Simulation summary

Task: estimate the DD-PBE0 on HSE06 geometries result for F on O's site next to interstitial H in monoclinic HfO2 (P21/c) (charge +1, spin 1/2, on the O site with 3 Hf at a mean 2.08 Å, about C1 symmetry, nucleus: Hf with 7 O at 2.06 to 2.25 Å, 3.2 Å from the atom with the most spin) (remark: hardly checked against measurements for such a metal; this charge is never the stable one; the orbital term is left out, and may be large; the isotropic part lacks core polarization).
Answer: ¹⁷⁷Hf isotropic hyperfine parameter a_iso -17.6 MHz and ¹⁷⁷Hf anisotropic hyperfine parameter b (A∥ = a + 2b) 5.73 MHz

Task: estimate the DD-PBE0 on HSE06 geometries result for a vacancy of O next to interstitial H in HfZrO4 (Pc) (polar orthorhombic phase, Hf and Zr in alternate (001) planes, charge -2, spin 1/2, on the O site with 1 Hf and 2 Zr at a mean 2.11 Å, about C1 symmetry, nucleus: Hf with 7 O at 2.05 to 2.24 Å, 3.55 Å from the atom with the most spin) (remark: hardly checked against measurements for such a metal; the isotropic part lacks core polarization).
Answer: ¹⁷⁷Hf isotropic hyperfine parameter a_iso 10.4 MHz and ¹⁷⁷Hf anisotropic hyperfine parameter b (A∥ = a + 2b) 0.21 MHz